Simulation summary

formula & space group & system & functional & result \\
\hline
hexagonal HfB2 & - & W(Hf) defect, substitution level 1/8 & r2SCAN & lattice constant a 3.121 Å; lattice constant c 3.451 Å; mean distance from the doped site to its 12 nearest neighbours 2.479 Å; change in volume per atom -1.808 % \\
Ag2TeI6 & P-31m & sheet, 1 layer & HSE06+D3 & cleavage energy 0.13 J/m² \\